Calculated properties

| formula | system | method | remark | WS2 conduction band edge position versus the vacuum level outside the polar layer's bottom surface [eV] |
|---|---|---|---|---|
| monolayer of WS2 atop a polar Al2Se3 monolayer isostructural with α-In2Se3 | 2×2 on √3×√3 R30°, polar layer lattice-matched by strain and polarized toward WS2, contact on its tetrahedral side | optB86b-vdW | not checked against measurements | -5.713 |